First-principles data

PET-OMat-S (machine-learned potential) run on ordered Ta₀.₅Nb₀.₅N (No. 8), hafnium substituting for niobium (Hf_{Nb}) (site 1 of 2), sublattice concentration 1/6 finished: substitution energy = -0.89 eV
WC run on CsAlO₂ (No. 227), zinc substituting for aluminum (Zn_{Al}), sublattice concentration 1/8 finished: net spin moment of the cell = 1 μB, largest spin moment on one atom = 0.084 μB
WC run on ordered BaGe₀.₅Si₀.₅ (No. 38) finished: calculated band gap = 0.00 eV
TPSS run on C15 TiCo2 (Fd-3m) finished: density of states within about 0.4 eV of the Fermi level = 1.369 states/eV per atom